Al₅FeHf [P4/mmm] ((110) biaxial strain, ε = -3.6%) was studied in HSE06 hybrid DFT, where its calculated band gap equals 0.00 eV.
In experiments on unstrained NbC (NaCl type, Fm-3m), the band gap is 0 eV (a metal, no gap). Within HSE06 hybrid DFT, rock-salt NbC (strained +1.12% in shear between [110] and [001]) is found to have a calculated band gap of 0.00 eV.
When Kr (solid, Fm-3m) is measured, the band gap is 11.7 eV. hexagonal close-packed Kr was studied in WC, where its calculated band gap equals 7.32 eV.
Within DFT (PBEsol), MoAl₆O₁₂ [R3̄] is found to have a calculated band gap of 2.47 eV.
Within DFT-LDA, Ir5Ni3 [I-4m2] is found to have a calculated band gap of 0.00 eV.
Within SG4, CoPtCuAl3 [Cmmm] is found to have a calculated band gap of 0.00 eV.
Within HSE06 hybrid DFT, LaCaSe₂ [P4/mmm] ((001) biaxial strain, ε = -1.5%) is found to have a calculated band gap of 0.00 eV.
Pt₃MoS₈ [C2/m] was studied in vdW-DF, where its calculated band gap equals 0.00 eV.